Q: What does LDA give for BaMg₃O₄ (Pm3̄m) (remark: doubtful: the cell and its end members may not have kept one structure)?
A: The mixing enthalpy with respect to Fm3̄m MgO and Fm3̄m BaO is 703.3 meV per atom.